Computed values

When Pd on Al's site in wurtzite AlN (space group P63mc) (charge -2, spin 1/2, about Cs symmetry, nucleus: Al with 4 N at 1.82 to 1.91 Å, 3.11 Å from the atom with the most spin, mean of 2 alike) is calculated with r2SCAN on HSE06 geometries (remark: the isotropic part lacks core polarization), the isotropic ²⁷Al HFCC is 2.35 MHz and the b(²⁷Al) = (A∥ − A_iso)/2 is -0.62 MHz. When a F atom occupying an O lattice site paired with a F atom occupying an O lattice site (FO–FO) in corundum (Al2O3) (charge -1, spin 1/2, about C1 symmetry, nucleus: Al with 5 O at 1.84 to 2.06 Å, 2.61 Å from the atom with the most spin) is calculated with HSE06 (remark: this charge is never the stable one; the isotropic part lacks core polarization), the isotropic ²⁷Al HFCC is 552 MHz and the b(²⁷Al) = (A∥ − A_iso)/2 is 21.9 MHz.